With PBEsol on HSE06 geometries, we obtain for the N_O-Hᵢ associate in monoclinic hafnium dioxide (charge -1, spin 1/2, on the O site with 3 Hf at a mean 2.08 Å, about C1 symmetry, nucleus: Hf with 7 O at 2.06 to 2.24 Å, 3.38 Å from the atom with the most spin) (remark: this charge is never the stable one) a N↑ − N↓ in the atom's Voronoi cell of 0.038 electrons.
With r2SCAN on HSE06 geometries, we obtain for the Va_Si-Fᵢ associate in 4H-carborundum (P6₃mc, No. 186) (4H polytype, charge 0, spin 3/2, on the hexagonal site of Si, about Cs symmetry, nucleus: Si with 4 C at 1.84 to 1.89 Å, 1.84 Å from the atom with the most spin, mean of 5 alike) (remark: a state with opposed spins is lower; not HSE06's ground state) a N↑ − N↓ in the atom's Voronoi cell of 0.006 electrons.